Crystal  Space group  Method  Result
PN4H8At  P4/nbm, tetragonal  r2SCAN+rVV10 shifted to the HSE06 gap  refractive index in the long-wavelength limit 1.72; electronic contribution to the dielectric constant 2.97; n(589 nm) 1.76; long-wavelength birefringence 0.070; birefringence at 589 nm 0.072; constringence 30
MgAl2Te3Se  P1  r2SCAN+rVV10 shifted to the HSE06 gap  refractive index in the long-wavelength limit 2.49; electronic contribution to the dielectric constant 6.19; n(589 nm) 2.67; long-wavelength birefringence 0.025; birefringence at 589 nm 0.041; constringence 11
Zn2HfO4  C2/m  r2SCAN shifted to the HSE06 gap  refractive index in the long-wavelength limit 1.90; electronic contribution to the dielectric constant 3.62; n(589 nm) 1.93; long-wavelength birefringence 0.054; birefringence at 589 nm 0.056; constringence 39
MoTl3O3F3  R3, rhombohedral  r2SCAN shifted to the HSE06 gap  refractive index in the long-wavelength limit 2.07; electronic contribution to the dielectric constant 4.30; n(589 nm) 2.15; long-wavelength birefringence 0.134; birefringence at 589 nm 0.157; constringence 19
AlCdIO6  P-31c, trigonal  r2SCAN shifted to the HSE06 gap  refractive index in the long-wavelength limit 1.87; electronic contribution to the dielectric constant 3.50; n(589 nm) 1.90; long-wavelength birefringence 0.046; birefringence at 589 nm 0.048; constringence 38
ordered EuI1.5Br0.5  P3m1, trigonal  r2SCAN+rVV10 shifted to the HSE06 gap  refractive index in the long-wavelength limit 1.88; electronic contribution to the dielectric constant 3.55; n(589 nm) 1.95; long-wavelength birefringence 0.069; birefringence at 589 nm 0.098; constringence 16
C11H18O3S2  P21, monoclinic  r2SCAN+rVV10 shifted to the HSE06 gap  refractive index in the long-wavelength limit 1.68; electronic contribution to the dielectric constant 2.81; n(589 nm) 1.69; long-wavelength birefringence 0.035; birefringence at 589 nm 0.036; constringence 52
Ga2SrI6  R3, rhombohedral  r2SCAN+rVV10 shifted to the HSE06 gap  refractive index in the long-wavelength limit 2.07; electronic contribution to the dielectric constant 4.30; n(589 nm) 2.17; long-wavelength birefringence 0.053; birefringence at 589 nm 0.031; constringence 14
UGaCl6  C2/m, monoclinic  r2SCAN+rVV10 shifted to the HSE06 gap  refractive index in the long-wavelength limit 2.07; electronic contribution to the dielectric constant 4.27; n(589 nm) 2.35; long-wavelength birefringence 0.275; birefringence at 589 nm 0.686; threshold energy for direct absorption of 1 per micrometer 2.29 eV
olivine-type GaYCaO4  -  r2SCAN shifted to the HSE06 gap  refractive index in the long-wavelength limit 1.80; electronic contribution to the dielectric constant 3.23; n(589 nm) 1.82; long-wavelength birefringence 0.007; birefringence at 589 nm 0.007; constringence 46
Hg7Ag2P8I6  C2/m, monoclinic  r2SCAN+rVV10 shifted to the HSE06 gap  refractive index in the long-wavelength limit 3.10; electronic contribution to the dielectric constant 9.60; n(589 nm) 3.34; long-wavelength birefringence 0.223; birefringence at 589 nm 0.900; threshold energy for direct absorption of 1 per micrometer 1.67 eV
NbHS2  R3m, rhombohedral  r2SCAN+rVV10 shifted to the HSE06 gap  refractive index in the long-wavelength limit 3.12; electronic contribution to the dielectric constant 9.73; n(589 nm) 3.44; long-wavelength birefringence 0.374; birefringence at 589 nm 0.521; threshold energy for direct absorption of 1 per micrometer 2.75 eV
Cs2SHCl  P4/nmm, tetragonal  r2SCAN+rVV10 shifted to the HSE06 gap  refractive index in the long-wavelength limit 1.75; electronic contribution to the dielectric constant 3.07; n(589 nm) 1.78; long-wavelength birefringence 0.034; birefringence at 589 nm 0.035; constringence 37
AuSr2As  Fm-3m, cubic  r2SCAN+rVV10 shifted to the HSE06 gap  refractive index in the long-wavelength limit 4.39; electronic contribution to the dielectric constant 19.3; n(589 nm) 3.06; threshold energy for direct absorption of 1 per micrometer 1.12 eV; theoretical absorption onset relative to the band gap 0.34 eV; threshold energy for direct absorption of 10 per micrometer 1.16 eV
C12H12AgCuN3O7  P-1  r2SCAN+rVV10 shifted to the HSE06 gap  refractive index in the long-wavelength limit 1.71; electronic contribution to the dielectric constant 2.93; n(589 nm) 1.74; long-wavelength birefringence 0.357; birefringence at 589 nm 0.389; constringence 33
Cs2NpB2O7  C2/c  r2SCAN shifted to the HSE06 gap  refractive index in the long-wavelength limit 1.72; electronic contribution to the dielectric constant 2.97; n(589 nm) 1.75; long-wavelength birefringence 0.049; birefringence at 589 nm 0.058; constringence 35
GaMgLa3Se7  P63, hexagonal  r2SCAN+rVV10 shifted to the HSE06 gap  refractive index in the long-wavelength limit 2.66; electronic contribution to the dielectric constant 7.07; n(589 nm) 2.86; long-wavelength birefringence 0.017; birefringence at 589 nm 0.011; constringence 10
H3OVF6  P-1, triclinic  r2SCAN+rVV10 shifted to the HSE06 gap  refractive index in the long-wavelength limit 1.69; electronic contribution to the dielectric constant 2.85; n(589 nm) 1.73; long-wavelength birefringence 0.030; birefringence at 589 nm 0.030; constringence 25
Pr2H2Br3Cl  P3m1, trigonal  r2SCAN+rVV10 shifted to the HSE06 gap  refractive index in the long-wavelength limit 2.05; electronic contribution to the dielectric constant 4.19; n(589 nm) 2.11; long-wavelength birefringence 0.110; birefringence at 589 nm 0.128; constringence 25
CdK2Br3Cl  Immm, orthorhombic  r2SCAN+rVV10 shifted to the HSE06 gap  refractive index in the long-wavelength limit 1.73; electronic contribution to the dielectric constant 3.01; n(589 nm) 1.77; long-wavelength birefringence 0.030; birefringence at 589 nm 0.036; constringence 28
C14H12N6S2  P-1, triclinic  r2SCAN+rVV10 shifted to the HSE06 gap  refractive index in the long-wavelength limit 1.94; electronic contribution to the dielectric constant 3.77; n(589 nm) 2.06; long-wavelength birefringence 0.446; birefringence at 589 nm 0.625; constringence 8.0
CdTiP2O8  C2/m, monoclinic  r2SCAN shifted to the HSE06 gap  refractive index in the long-wavelength limit 1.85; electronic contribution to the dielectric constant 3.43; n(589 nm) 1.90; long-wavelength birefringence 0.086; birefringence at 589 nm 0.095; constringence 26
RbAg2PSeS3  Cm  r2SCAN shifted to the HSE06 gap  refractive index in the long-wavelength limit 2.34; electronic contribution to the dielectric constant 5.46; n(589 nm) 2.48; long-wavelength birefringence 0.149; birefringence at 589 nm 0.177; threshold energy for direct absorption of 1 per micrometer 3.14 eV
Li6Pu2O7  P-1  r2SCAN shifted to the HSE06 gap  refractive index in the long-wavelength limit 1.86; electronic contribution to the dielectric constant 3.47; n(589 nm) 1.92; long-wavelength birefringence 0.209; birefringence at 589 nm 0.259; constringence 19